Calculated properties

Q: What does RPBE//rev-vdW-DF2 give for the reaction Ru(dmpd)2* → Ru(CH3C(CH2)CHC(CH2)CH2)(dmpd)* + H* on Ru(10-15) precovered with 11.8 H per nm² (1.69 nm² cell, dmpd: 2,4-dimethylpentadienyl)?
A: The TS energy vs. gas-phase reactant is 2.18 eV.

Task: estimate the optB88-vdW//rev-vdW-DF2 result for HCOOH(a) → CHOH(a) + O(a) on the Mo(321) surface with a preadsorbed fluorine density of 10.8 atoms/nm² (supercell area of 1.11 nm²) (remark: the same calculation in rev-vdW-DF2 missed its lab check on clean surfaces' barriers; any barrier to entering the layer is left out).
Answer: TS energy vs. gas-phase reactant -0.39 eV

Q: What does RPBE//rev-vdW-DF2 give for dissociation of adsorbed SiHCl3 into SiCl3* and H* on Si-terminated TaSi2(10-12) bearing 7.9 CH3 per nm² (supercell area of 1.53 nm²) (remark: the layer has a lower arrangement that the search missed; the surface itself rearranges; the barrier may be too low, as DFT didn't follow the whole path)?
A: The TS energy vs. gas-phase reactant is 1.80 eV.

Task: estimate the RPBE//rev-vdW-DF2 result for the reaction Ir(C2H4)2(acac)* → Ir(CH3C(O)CC(CH3)O)(C2H4)2* + H* on Ir(211) precovered with 4.4 Al per nm² (1.82 nm² cell, acac: acetylacetonate) (remark: the barrier may be far too high, as the path may not begin at the reactant's lowest pose).
Answer: TS energy vs. gas-phase reactant -0.78 eV

Task: estimate the rev-vdW-DF2 result for HCHO* → CH2* + O* on Rh(111) at a MeCp precoverage of 1.9 nm⁻² (supercell area of 1.57 nm²) (remark: this method missed its lab check on clean surfaces' barriers; any barrier to entering the layer is left out).
Answer: TS energy vs. gas-phase reactant -0.04 eV

Task: estimate the optB88-vdW//rev-vdW-DF2 result for the reaction Ni(dmap)2* → Ni(CH3N(CH3)CH2C(CH3)O)(dmap)* + H* on Al/Ni-terminated NiAl(110) precovered with 11.0 H per nm² (1.64 nm² cell, dmap: 1-dimethylamino-2-propoxide) (remark: the same calculation in rev-vdW-DF2 missed its lab check on clean surfaces' barriers; the saddle has no imaginary mode on a rigid slab; any barrier to entering the layer is left out).
Answer: TS energy vs. gas-phase reactant -0.66 eV

Task: estimate the r²SCAN+rVV10//rev-vdW-DF2 result for the elementary step SiI3N(CH3)2* → SiI2N(CH3)2* + I* on the Si-terminated (210) surface of HfSi (cell with b < c < a) (remark: the same calculation in rev-vdW-DF2 missed its lab check; it probably has a faster way to split; further bonds break past the saddle).
Answer: TS energy vs. gas-phase reactant -2.34 eV

Task: estimate the optB88-vdW//rev-vdW-DF2 result for the reaction Ru(C6H6)(chd)* → Ru(cyclo[CCHCHCHCHCH])(chd)* + H* on Al-terminated RuAl(100) precovered with 22.3 Ru per nm² (1.61 nm² cell, chd: 1,3-cyclohexadiene) (remark: the same calculation in rev-vdW-DF2 missed its lab check on clean surfaces' barriers; the barrier may be far too high, as the path may not begin at the reactant's lowest pose; the program warned about an electronic state; the search may have missed a lower arrangement of the layer; a lower path, on which other bonds change too, may exist; the barrier may be too low, as DFT didn't follow the whole path).
Answer: TS energy vs. gas-phase reactant -5.11 eV

Q: What does rev-vdW-DF2 give for the reaction Si3H8* → SiH3SiH2SiH2* + H* on Si-terminated NbSi2(10-12) precovered with 3.9 N(CH3)2 per nm² (1.53 nm² cell) (remark: this method missed its lab check on clean surfaces' barriers; the surface itself rearranges; the layer rearranges into a higher form than its reference, and a lower one may exist; any barrier to entering the layer is left out)?
A: The TS energy vs. gas-phase reactant is -0.42 eV.

Task: estimate the r²SCAN+rVV10//rev-vdW-DF2 result for the reaction AlH3(N(CH3)3)* → AlH3* + N(CH3)3* on Al-terminated Al3Ta(110) precovered with 5.7 I per nm² (1.4 nm² cell) (remark: the same calculation in rev-vdW-DF2 missed its lab check on clean surfaces' barriers; the surface itself rearranges; the layer rearranges into a higher form than its reference, and a lower one may exist; only an estimate, as no saddle converged).
Answer: TS energy vs. gas-phase reactant -0.47 eV

Task: estimate the optB88-vdW//rev-vdW-DF2 result for the reaction Co(iPr-amd)2* → Co(iPr-amd)* + iPr-amd* on Si-terminated CoSi2(111) precovered with 6.1 H per nm² (1.49 nm² cell, iPr-amd: N,N'-diisopropylacetamidinate) (remark: the same calculation in rev-vdW-DF2 missed its lab check on clean surfaces' barriers; the barrier may be far too high, as the path may not begin at the reactant's lowest pose; a lower path may have been missed; any barrier to entering the layer is left out).
Answer: TS energy vs. gas-phase reactant -1.57 eV

Q: What does RPBE//rev-vdW-DF2 give for Si3H8* → SiH3SiH2SiH2* + H* on CoSi(100) (Co/Si-terminated) with 0.6 nm⁻² of preadsorbed 1,4-diisopropyl-1,4-diazabutadiene (1.56 nm² cell, iPr-dad: 1,4-diisopropyl-1,4-diazabutadiene)?
A: The TS energy vs. gas-phase reactant is -1.78 eV.

Task: estimate the rev-vdW-DF2 result for the reaction Cu(P(CH3)3)(Cp)* → Cu(Cp)* + P(CH3)3* on Al-terminated θ-CuAl2(001) precovered with 21.9 Cu per nm² (supercell area of 1.83 nm²) (remark: this method missed its lab check on clean surfaces' barriers; the layer has a lower arrangement that the search missed; the layer is metastable).
Answer: TS energy vs. gas-phase reactant -2.45 eV and ΔE_a,app (covered − clean), with gas-phase reference states -1.04 eV

Q: What does RPBE//rev-vdW-DF2 give for the reaction W(CH3)6* → W(CH2)(CH3)5* + H* on Si-terminated tetragonal WSi2(112) precovered with 4.8 CH3 per nm² (supercell area of 1.24 nm²) (remark: a lower path, on which other bonds change too, may exist)?
A: The TS energy vs. gas-phase reactant is 3.11 eV.

Task: estimate the optB88-vdW//rev-vdW-DF2 result for bond scission Ni(CH2CHCH2)2* → Ni(CH2CHCH2)(CH2CHCH)* + H* on the δ-Ni2Si(100) slab (b < a < c) terminated in Ni and precovered with 22.9 Ni per nm² (supercell area of 1.05 nm²) (remark: the same calculation in rev-vdW-DF2 missed its lab check on clean surfaces' barriers; the program warned about an electronic state).
Answer: TS energy vs. gas-phase reactant -3.08 eV and ΔE_a,app (covered − clean), with gas-phase reference states -0.98 eV

Task: estimate the rev-vdW-DF2 result for the reaction NiCp2* → Ni(Cp)* + (Cp)* on Ni/Si-terminated NiSi(111) precovered with 1.3 (Cp) per nm² (supercell area of 1.54 nm²) (remark: this method missed its lab check on clean surfaces' barriers; any barrier to entering the layer is left out; the saddle is mainly another motion than the bond's breaking).
Answer: TS energy vs. gas-phase reactant -0.42 eV